Calculated properties

r2SCAN+rVV10 run on Sc6AlN7 [R-3] finished: harmonic average of the effective mass of holes over crystal directions = 0.374 m0
PBEsol run on Li2Tl2SSe3 [C2] finished: harmonic average of the effective mass of holes over crystal directions = 0.355 m0, Hill-averaged shear modulus GH = 12.15 GPa, polycrystalline Young's modulus (Hill) = 32.30 GPa, highest Γ-point phonon frequency of the simulation cell = 378.3 cm⁻¹, VRH Poisson's ratio = 0.330, longitudinal wave speed cL in a polycrystal = 2.932 km s⁻¹
r2SCAN run on rhombohedral TlTaF6 [No. 166] finished: harmonic average of the effective mass of holes over crystal directions = 1.407 m0
MGGAC run on monoclinic AlInV2O8 [No. 12] (remark: doubtful) finished: harmonic average of the effective mass of holes over crystal directions = 2.060 m0
PBEsol run on trigonal TiSi2C3 [No. 156] finished: harmonic average of the effective mass of holes over crystal directions = 0.748 m0, Hill-averaged shear modulus GH = 80.87 GPa, polycrystalline Young's modulus (Hill) = 213.7 GPa, single-crystal elastic constant C11 = 389.7 GPa, single-crystal elastic constant C12 = 113.4 GPa
LDA run on tetragonal Cs2GeF2Cl4 [No. 139] (remark: doubtful) finished: harmonic average of the effective mass of holes over crystal directions = 1.528 m0
WC run on cubic LiNbPtZn [No. 216] finished: harmonic average of the effective mass of holes over crystal directions = 0.220 m0
MS2 run on cubic KSrAs [No. 216] finished: harmonic average of the effective mass of holes over crystal directions = 1.383 m0
r2SCAN run on tetragonal Ca4SrO5 [No. 87] (remark: doubtful) finished: harmonic average of the effective mass of holes over crystal directions = 0.901 m0
rev-vdW-DF2 run on tetragonal LiTlS [No. 129] (remark: doubtful) finished: harmonic average of the effective mass of holes over crystal directions = 0.899 m0
PBEsol run on tetragonal Ba2GaTaO6 [No. 123] (remark: doubtful) finished: harmonic average of the effective mass of holes over crystal directions = 1.406 m0
r2SCAN run on orthorhombic Ge3S2Se [No. 63] finished: harmonic average of the effective mass of holes over crystal directions = 0.114 m0
PBEsol run on monoclinic Mg4ZnS3Se2 [No. 8] (remark: doubtful) finished: harmonic average of the effective mass of holes over crystal directions = 0.576 m0
PBEsol run on orthorhombic LuAlTa2O8 [No. 65] finished: harmonic average of the effective mass of holes over crystal directions = 2.774 m0, Hill-averaged shear modulus GH = 97.65 GPa, polycrystalline Young's modulus (Hill) = 252.3 GPa, VRH Poisson's ratio = 0.292, longitudinal wave speed cL in a polycrystal = 6.320 km s⁻¹
vdW-DF2 run on BiGaO2S [P4mm] finished: harmonic average of the effective mass of holes over crystal directions = 0.813 m0, Hill-averaged shear modulus GH = 35.10 GPa, polycrystalline Young's modulus (Hill) = 92.02 GPa, single-crystal elastic constant C11 = 136.8 GPa, single-crystal elastic constant C12 = 88.99 GPa
HSE06 run on cubic Sr2LuBiO6 [No. 225] (remark: doubtful) finished: harmonic average of the effective mass of holes over crystal directions = 0.712 m0